MPB, on r2SCAN with the gap of HSE06 run on Sr5W3O14 in Cc finished: smallest centre-to-centre separation of a waveguide pair at λ = 532 nm = 860 nm
TASK run on AgRhS2 in #166 finished: theoretical band gap E_g = 1.1 eV
r²SCAN run on Sc4HfN4 in R-3m finished: magnetic moment per atom = 0.0 μB per atom
r2SCAN+rVV10 run on ordered Mg0.5Zn0.5Te in #31 finished: volume = 31 Å3/atom
HSE run on ErNbO4 in #15 (remark: 4f levels left out) finished: theoretical band gap E_g = 5.2 eV
r²SCAN run on FePt5 in #65 finished: bulk elastic modulus = 253 GPa
Ziman's formula (on r2SCAN's electron-phonon coupling, with PBEsol's spin-orbit correction) run on ordered TiSb0.5P0.5 in #194 finished: temperature coefficient of the phonon-limited resistivity at 300 K (r2SCAN, with any spin-orbit correction) = 0.401 % per K
r²SCAN run on pyrochlore Y2Ge2O7 in Fd-3m finished: ρ = 5.93 g/cm^3, energy relative to competing phases = -48 meV/atom, cohesive energy = 6.12 eV per atom
phonons alone in r2SCAN, at 300 K run on CsAu2In2 in I4/mmm finished: r2SCAN electron mean free path at 300 K = 4.8 nm
HSE run on SrSn(AsO4)2 in C2/m finished: volume = 15 Å3/atom
r2SCAN+rVV10 run on Sc4AsTe3 in #164 finished: enthalpy of formation = -1.5 eV per atom
r²SCAN run on YAlGe in #63 finished: elastic shear modulus = 62 GPa, Young modulus = 150 GPa
r²SCAN run on Ge2Te3(10-13) surface in #162 finished: electron work function = 4.9 eV
r²SCAN run on SrRhBi in Pnma, (100) surface finished: γ_surf = 0.8 J/m^2
HSE run on VMo2O6 in #136 finished: volume = 11 Å3/atom
r²SCAN run on LuMn3B2 in #191 finished: volume = 12 Å3/atom
Boltzmann equation in r2SCAN, with Ba's mass set to 40.1 run on BaCaMgP2 in #36, temperature: 300, mass of: Ba, mass: 40.1 finished: wave-like tunneling fraction of the lattice thermal conductivity at 300 K from the Boltzmann transport equation in r2SCAN with the mass of one element altered = 5.01 %, four-phonon contribution to the total scattering rate of heat-carrying phonons at 300 K with one element's mass modified (BTE, r2SCAN) = 5.8 %, mean free path above which phonons carry half of the heat at 300 K (Boltzmann transport equation, r²SCAN, altered mass for one element) = 28.8 nm, r2SCAN phonon thermal conductivity in the a direction at 300 K from Boltzmann transport theory with one element's mass artificially altered = 4.60 W/m·K, b-axis lattice thermal conductivity at 300 K (BTE, r2SCAN) with the atomic mass of one element changed = 2.65 W/m·K, lattice thermal conductivity along the c axis at 300 K (BTE, r2SCAN, one element's mass modified) = 3.15 W/m·K
GGA-PBEsol run on YZr2N3 in #139 finished: elastic shear modulus = 161 GPa, Young modulus = 392 GPa
G₀W₀@r2SCAN run on Bi4MgO9 in #13 finished: onset energy of fast electron-initiated impact ionization (G0W0) = 6.01 eV, theoretical G₀W₀ QP energy gap taken as input to the ionization rates = 2.58 eV, hole energy at the onset of rapid impact ionization from G₀W₀ = 3.9 eV, electron lifetime τ(E_c + 15 eV) from G_0W_0 = 1.30 fs
Slack's formula on r2SCAN's elastic constants run on Lu4Hf3O12 in #2 finished: κ_L (Slack, 300 K) = 3.4 W/m·K
AMSET without the carriers' screening of phonons (r2SCAN's bands fitted to HSE06's, with spin-orbit coupling) run on BaSrMgP2 in #36, temperature: 900, bands: hse06, carriers: electrons, doping: 19 finished: Seebeck coefficient calculated with AMSET at 900 K and an electron concentration of 10¹⁹ cm⁻³ = -346 uV/K, maximum n-type power factor at 900 K (AMSET) = 5.7 μW/(cm K²), n-type PF_max at 900 K (AMSET, best axis) = 12.0 μW/(cm K²), ratio of the maximum n-type power factor along the best axis to the worst-axis power factor at the same carrier concentration (AMSET, 900 K) = 9.3, peak dimensionless figure of merit for electron carriers at 900 K with an assumed phonon thermal conductivity κ_ph = 0.37
r2SCAN+U+rVV10 run on Ni2(TeO3)Cl2 in #11 finished: four-phonon contribution to the total scattering rate of heat-carrying phonons at 300 K (BTE, r2SCAN+U) = 11.0 %, MFP above which phonons contribute half of κ_L at 300 K from the Boltzmann transport equation with r²SCAN+U = 37.4 nm
r²SCAN run on TaMn3Ni12 in #123 finished: ρ = 9.55 g/cm^3, energy relative to competing phases = 8 meV/atom, cohesive energy = 4.82 eV per atom, total DOS at the Fermi energy = 0.55 per eV per atom
HSE run on Ag2BeSnSe4 in I-4 finished: theoretical band gap E_g = 1.4 eV